gaseous Sn(iPr)⁻, triplet, anion of: isopropyltin by ωB97X-D3(BJ) -> Sn–C interatomic distance (central atom to ligand) 2.256 Å